Crystal & Case & Functional & Remark & Result \\
\hline
neutral Br atom interacting with a neutral Sb atom in vacuum & lowest electronic state found, classical scattering by the repulsive part of the potential, Br striking Sb at rest, by laboratory energy & scalar-relativistic r2SCAN & not checked against measurements & Sn(E = 166 eV) 405 eV Å²; Sn(E = 497 eV) 757 eV Å²; Sn(E = 1656 eV) 1400 eV Å²; Sn(E = 4969 eV) 2190 eV Å² \\
a-Al2O3 (7.2 OH/nm²) & reaction Hf(OiPr)4 → Hf(OiPr)3* + OiPr* (Hf(OiPr)4 = tetraisopropoxohafnium), 2.22 nm² cell, gas at 10 Pa & transition-state theory on rev-vdW-DF2//r2SCAN+rVV10 & this method missed its lab check on sticking probabilities; a higher saddle may lie on the way; an unconfirmed saddle; includes a surface proton's move; one patch of a glass that a learned potential made; other bonds change too; the product can fall back, so it assumes a further step that takes 1 s; the saddle may be that of another motion; the slab has a lower form; with estimated vibrations & log10(net TOF / s⁻¹) at 150 °C, without competing reactions 1.0; log10(net TOF / s⁻¹) at 250 °C, without competing reactions 0.8; log10(net TOF / s⁻¹) at 350 °C, without competing reactions -0.3; log10(net TOF / s⁻¹) at 450 °C, without competing reactions -2.8 \\
gaseous GaF3(NHMe2) & name: (dimethylamine)trifluorogallium & ωB97M-V without VV10//ωB97X-D3(BJ) & - & dipole moment 6.77 D \\
the reaction TiHF3* → TiF3* + H* on Al-terminated Al3Ti(110) & - & rev-vdW-DF2 & this method puts whole depositions too far uphill & reaction energy for separately adsorbed reactants and products 0.52 eV \\